At the DFT (r2SCAN) level, Hg3(SCN)Cl2 (I4/mmm) (remark: without LO-TO splitting) shows a highest-frequency Γ mode without LO–TO splitting of 2204 cm^-1. According to PBEsol, fully quasi-harmonic, Pr2PbN (P63/mmc) has a PBEsol orientation-averaged coefficient of linear thermal expansion α at 300 K in the full quasiharmonic approximation of 10.5 ppm/°C. According to at 0 K, r²SCAN+D4, LuYBi2O6 (R3) has a largest linear electro-optic coefficient at constant strain of 20.50 pm/V, a max. n³r^S of 231.3 pm/V and a maximum clamped electro-optic figure of merit n³r/ε (ε along the field) of 8.08 pm/V. At the r²SCAN, Reuss's bound at 300 K level, Ba2H3Br (P-3m1) shows a r2SCAN Reuss-averaged bulk modulus at 300 K of 28 GPa.